Calculated properties

According to r²SCAN, YCuAu4Zn2 (R-3m) has an imaginary part of the dielectric constant due to interband transitions at 3 eV of 5.6 and an imaginary part of the dielectric constant due to interband transitions at 5 eV of 5.3. At the r²SCAN level, Ag1 Ga1 Zn2 (No. 44) shows an imaginary part of the dielectric constant due to interband transitions at 3 eV of 11 and an imaginary part of the dielectric constant due to interband transitions at 5 eV of 2.1. At the r2SCAN+rVV10 level, La2 P1 Sn1 (No. 63) shows an imaginary part of the dielectric constant due to interband transitions at 0.5 eV of 16, an imaginary part of the dielectric constant due to interband transitions at 0.75 eV of 14, an imaginary part of the dielectric constant due to interband transitions at 1 eV of 14, an imaginary part of the dielectric constant due to interband transitions at 1.25 eV of 14, an imaginary part of the dielectric constant due to interband transitions at 1.5 eV of 9.0 and an imaginary part of the dielectric constant due to interband transitions at 2 eV of 10. According to r²SCAN, Eu1 Pd3 (No. 221) has an imaginary part of the dielectric constant due to interband transitions at 3 eV of 15 and an imaginary part of the dielectric constant due to interband transitions at 5 eV of 9.3. According to r²SCAN, Co1 In1 Nb1 Rh1 (No. 216) has an imaginary part of the dielectric constant due to interband transitions at 0.5 eV of 0.12, an imaginary part of the dielectric constant due to interband transitions at 0.75 eV of 3.6, an imaginary part of the dielectric constant due to interband transitions at 1 eV of 21, an imaginary part of the dielectric constant due to interband transitions at 1.25 eV of 26, an imaginary part of the dielectric constant due to interband transitions at 1.5 eV of 25 and an imaginary part of the dielectric constant due to interband transitions at 2 eV of 33. At the r²SCAN level, Pd1 Pt1 Ta1 (No. 40) shows an imaginary part of the dielectric constant due to interband transitions at 0.5 eV of 2.9, an imaginary part of the dielectric constant due to interband transitions at 0.75 eV of 3.6, an imaginary part of the dielectric constant due to interband transitions at 1 eV of 12, an imaginary part of the dielectric constant due to interband transitions at 1.25 eV of 15, an imaginary part of the dielectric constant due to interband transitions at 1.5 eV of 8.4 and an imaginary part of the dielectric constant due to interband transitions at 2 eV of 14. According to r²SCAN, In1 N2 P1 Zr4 (No. 187) has an imaginary part of the dielectric constant due to interband transitions at 0.5 eV of 51, an imaginary part of the dielectric constant due to interband transitions at 0.75 eV of 38, an imaginary part of the dielectric constant due to interband transitions at 1 eV of 36, an imaginary part of the dielectric constant due to interband transitions at 1.25 eV of 33, an imaginary part of the dielectric constant due to interband transitions at 1.5 eV of 26 and an imaginary part of the dielectric constant due to interband transitions at 2 eV of 20. According to r²SCAN, Cu2 Pd1 (No. 12) has an imaginary part of the dielectric constant due to interband transitions at 0.5 eV of 42, an imaginary part of the dielectric constant due to interband transitions at 0.75 eV of 16, an imaginary part of the dielectric constant due to interband transitions at 1 eV of 20, an imaginary part of the dielectric constant due to interband transitions at 1.25 eV of 23, an imaginary part of the dielectric constant due to interband transitions at 1.5 eV of 25 and an imaginary part of the dielectric constant due to interband transitions at 2 eV of 16. According to r²SCAN, Ca2 Cu3 Ga4 In1 (No. 115) has an imaginary part of the dielectric constant due to interband transitions at 0.5 eV of 85, an imaginary part of the dielectric constant due to interband transitions at 0.75 eV of 40, an imaginary part of the dielectric constant due to interband transitions at 1 eV of 23, an imaginary part of the dielectric constant due to interband transitions at 1.25 eV of 17, an imaginary part of the dielectric constant due to interband transitions at 1.5 eV of 15 and an imaginary part of the dielectric constant due to interband transitions at 2 eV of 16. At the r²SCAN level, Ca3 Pd4 (No. 148) shows an imaginary part of the dielectric constant due to interband transitions at 3 eV of 8.5 and an imaginary part of the dielectric constant due to interband transitions at 5 eV of 4.5. At the r²SCAN level, Ag6 Ca5 Sc1 (No. 65) shows an imaginary part of the dielectric constant due to interband transitions at 0.5 eV of 70, an imaginary part of the dielectric constant due to interband transitions at 0.75 eV of 22, an imaginary part of the dielectric constant due to interband transitions at 1 eV of 8.7, an imaginary part of the dielectric constant due to interband transitions at 1.25 eV of 6.0, an imaginary part of the dielectric constant due to interband transitions at 1.5 eV of 6.5 and an imaginary part of the dielectric constant due to interband transitions at 2 eV of 8.6. According to r²SCAN, AuAlSn (P4/nmm) has an imaginary part of the dielectric constant due to interband transitions at 0.5 eV of 41, an imaginary part of the dielectric constant due to interband transitions at 0.75 eV of 48, an imaginary part of the dielectric constant due to interband transitions at 1 eV of 38, an imaginary part of the dielectric constant due to interband transitions at 1.25 eV of 38, an imaginary part of the dielectric constant due to interband transitions at 1.5 eV of 35 and an imaginary part of the dielectric constant due to interband transitions at 2 eV of 28.